First-principles data

We ran DFT-HSE06 on a near-interface Ga dangling bond with three N back-bonds at Si₃N₄ on both polar faces of Al₀.₂₅Ga₀.₇₅N (0.6 Å inside Al₀.₂₅Ga₀.₇₅N from interface 1, where its (0001) metal face meets Si₃N₄) (remark: one site in one model; a metastable level; the defect moves or rebonds away from this site; this method failed its lab check on Si and SiC) and found that its transition level above valence band of Al0.25Ga0.75N (0/-1) is 2.43 eV, its transition level below conduction band of Al0.25Ga0.75N (0/-1) is 1.29 eV, its transition level above valence band of amorphous Si3N4 (0/-1) is 1.69 eV and its transition level below conduction band of amorphous Si3N4 (0/-1) is 2.75 eV.
We ran TASK on oxygen vacancy near the Al₂O₃/Al₀.₂₅Ga₀.₇₅N(0001) interface (interface 1, Al₀.₂₅Ga₀.₇₅N (0001) (Ga face)/amorphous Al₂O₃, d = 3.0 Å into the Al₂O₃, site bonded to 4 Al atoms) (remark: one site in one model; the same calculation in HSE06 missed its lab check) and found that its transition level above valence band of Al0.25Ga0.75N (+1/0) is 3.04 eV.